Computed values

Q: What does RPBE give for W diffusion along the symmetric tilt grain boundary of hcp Ru with boundary plane (11-23) and tilt axis [1-100] (remark: the same calculation in r2SCAN missed its lab check)?
A: The energy of substitutional W relative to the lowest-energy W configuration there is 0.00 eV, the relative energy of the substitutional W–vacancy pair on Ru sites, referenced to the most stable W state there is 1.56 eV and the relative energy of the W interstitial or interstitialcy, referenced to the most stable W state there is 1.63 eV.

Q: What does DFT (PBEsol) give for W diffusion along the Σ3(112)[1-10] symmetric tilt GB in bcc Mo (remark: the same calculation in r2SCAN missed its lab check)?
A: The energy of substitutional W relative to the lowest-energy W configuration there is 0.00 eV and the relative energy of the substitutional W–vacancy pair on Mo sites, referenced to the most stable W state there is 2.68 eV.